Zr₃Nb₂BeSi₃ (P6₃/mcm) was studied in r2SCAN, where its theoretical density equals 6.13 g/cc, its energy relative to the most stable decomposition products equals 74 meV/atom, its E_coh per atom equals 6.03 eV per atom and its total DOS at the Fermi energy equals 0.43 per eV per atom.
AlSbCl₆ (P6₃) was studied in r2SCAN+rVV10, where its theoretical density equals 2.65 g/cc, its energy relative to the most stable decomposition products equals 68 meV/atom and its E_coh per atom equals 3.21 eV per atom.